The (11-20) face of hexagonal Ti4AlGeN2 (P-6m2) (4.5 Å slab) was studied in r²SCAN, where its work function equals 3.45 eV. tetragonal WIrRhAl (I4/mmm) was studied in r2SCAN+D3(BJ)-ATM, where its atomic volume equals 13.9 A^3/atom. The point defect Al_Zn in orthorhombic Y5AgZn2 (Fmmm) (1 of 8 replaced) was studied in r²SCAN, where its electronic density of states near the Fermi level (within about 0.4 eV) equals 1.034 states/eV per atom. A neutral Mo vacancy (site 3 of 3) in NbMo5 (C2/m) (36-atom cell) was studied in SG4, where its electronic density of states near the Fermi level (within about 0.4 eV) equals 0.680 states/eV per atom.